| formula | case | method | mean nearest-neighbour (NN) spacing [Å] | distance between the outermost atomic planes [Å] | substituent–host NN distance in the slab [Å] |
|---|---|---|---|---|---|
| Nb-Mo compound Nb$_{8}$Mo | (110) thin film, ~14 Å thick, outermost Nb replaced by Ta | DFT-PBEsol | 2.762 | 11.38 | 2.699 |